With PBEsol ΔSCF on r²SCAN+rVV10 geometries, we obtain for an O atom (in C5O5W; bonded to C; one of 3 alike) of reacted W(CO)6 (split into C5O5W (on W) and CO (on W)) on bare W(110) surface (coverage 0.88 per nm²) (remark: its lab check passed, but had no case like this; other products may be lower; a charge-transfer final state, so the main line may lie higher) an O 1s BE (vs. E_F, one-point calibration to experiment) of 532.58 eV.